| Crystal | Space group | Case | Method | Remark | Calculated E_gap [eV] |
|---|---|---|---|---|---|
| PtHf₂S₂Se₄ | Cm | - | HSE06+D3(BJ) | - | 1.48 |
| Pt₂Fe₂V | C2/m | -2% axial strain in the [010] direction | GGA-PBEsol | doubtful | 0.00 |